First-principles data

Calculations on Cu4Zn3 in I4/mmm with r2SCAN (remark: elastically unstable) yield a single-crystal elastic constant C11 of 134 GPa, a single-crystal elastic constant C12 of 139 GPa, a single-crystal elastic constant C13 of 128 GPa, a single-crystal elastic constant C33 of 145 GPa, a single-crystal elastic constant C44 of 90.5 GPa and a single-crystal elastic constant C66 of 103 GPa. Calculations on SrZr(AsO4)2 in P-3m1 with r2SCAN yield an in-plane (ab) electron effective mass of 0.54 m_0 and a c-axis electron effective mass of 3.5 m_0. With r2SCAN, we obtain for Zr2IrZn in P2_1/m a reflectance at a wavelength of 450 nm of 45 %, a reflectance at a wavelength of 550 nm of 51 %, a reflectance at a wavelength of 633 nm of 55 % and a reflectance at a wavelength of 650 nm of 55 %. With r2SCAN, we obtain for NbRuSi in Pnma an imaginary part of the interband dielectric function at 3 eV of 20 and an imaginary part of the interband dielectric function at 5 eV of 9.9. With r2SCAN, we obtain for CaLaPd8B2 in P6/mmm a cell volume per atom of 16.4 Å^3/atom. Calculations on La3BC2Br2 in Pnma with r2SCAN yield an avg. Bader charge (La) of 1.64 e, an avg. Bader charge (B) of 1.20 e, an avg. Bader charge (C) of -2.27 e and an avg. Bader charge (Br) of -0.79 e. Calculations on ThCoGa4 in Cmcm with r2SCAN yield a spectral width of the hyperbolic regime of 0.00 eV and an average interband ε₂ between 800 and 2500 nm of 43. With r²SCAN+rVV10, we obtain for LiAlTe2 in I-42d an in-plane (ab) electron effective mass of 0.36 m_0 and a c-axis electron effective mass of 0.49 m_0.